Q: What does rev-vdW-DF2 give for N<sub>2</sub>O on rhodium(111) with a Me-amd precoverage of 2.5 per nm² (1.57 nm² cell, Me-amd: N,N'-dimethylacetamidinate)?
A: The q<sub>Bader</sub>(ads) is -0.81 e, the adsorption-induced work function change is 0.24 eV and the ω<sub>max</sub> of the adsorbate (harmonic) is 1501 cm⁻¹.